DFT results

PtSiGe in #131 was studied in r²SCAN (remark: doubtful), where its ΔE relative to the P4/nmm configuration equals 44.40 meV per atom.